DFT results

Q: What does RPBE//r2SCAN+rVV10 give for the reaction EtOH → C2H5O* + H* (by C-H scission; EtOH = ethanol) on bare Ru(0001) (1.01 nm² cell) (remark: r2SCAN+rVV10 missed its lab check on barriers)?
A: The activation barrier relative to the adsorbed state is 0.86 eV and the E<sub>TS</sub> − E(separated reactants) is 0.88 eV.

Task: estimate the LAK on r2SCAN geometries result for an O atom (bonded to 2 In and 1 Zn at 1.89 to 2.07 Å) in non-crystalline In–Ga–Zn oxide with [In]:[Ga]:[Zn] = 2:2:1 (pristine structure from quench run 2) (remark: such values missed their lab check; a learned potential made the glass).
Answer: ¹⁷O QCC (C_Q) 5.49 MHz